Calculated properties

Compound & System & Method & Remark & Result \\
\hline
O adatom on Ru(0001) already carrying 5.9 Cl atoms/nm² & supercell area of 1.02 nm² & optB88-vdW//rev-vdW-DF2 & the same calculation in rev-vdW-DF2 missed its lab check on clean surfaces & E_form using H2O gas and H2 gas as references -0.23 eV; change in adsorbate binding energy from the clean surface (positive = weakened, negative = strengthened) 0.46 eV \\
CHC(O)O adsorbed on Ir(100) & - & rev-vdW-DF2 & this method missed its lab check & formation energy relative to CH4(g), H2O(g) and H2(g) 2.20 eV \\